{"compound": "monoclinic NaOsO2F2", "space_group": "P2_1/c, monoclinic", "method": "r2SCAN meta-GGA", "maximum local spin magnetic moment μ_spin within a sphere [μB]": 0.91, "mean spin splitting ⟨ΔEs⟩ of the filled bands (topmost 1 eV) [eV]": 0.041, "mean spin-splitting energy over the first 1 eV of the unoccupied bands [eV]": 0.031, "stabilization energy of the best altermagnetic state over the best competing magnetic state [meV per magnetic atom]": 0.0}